Computed values

1. GeO, 2D slab: PW91 E<sub>vac</sub> − E<sub>VBM</sub> 5.25 eV
2. Ca<sub>3</sub>Mn<sub>2</sub>O<sub>7</sub> [Cmcm], -3.6% equibiaxial strain in (001), other strain components zero: DFT (LDA) (remark: doubtful: the gap is so narrow that the bands may be inverted) directionally averaged hole effective mass (harmonic mean) 2.088 m_e